Calculated properties

Formula	Space group	Method	Remark	Result
Cd3SeTe2	I-4m2, #119	MACE-MPA-0 (machine-learned potential)	-	c44 17.86 GPa; ν (Hill average) 0.344; polycrystalline longitudinal sound velocity 3.077 km/s; isotropic aggregate V_S 1.502 km/s; elastic Debye temperature θ_D 154.3 K
K3PtO2	P42/mnm, #136	PBE	-	volume per atom 23.4 A^3/atom
TaMnCoAl	F-43m, #216	RPBE	-	formation energy per atom -0.38 eV/atom
TiCo6Ge4Si2	P-6m2	TPSS	doubtful: it includes the strain energy of another functional's geometry	formation energy per atom -0.44 eV/atom